{"formula": "Sr₂Pt₃AuGa₄", "sg": "P-4m2", "xc": "DFT (r2SCAN)", "real dielectric function ε1(633 nm)": -10, "imaginary relative permittivity (2nk) at 633 nm": 16}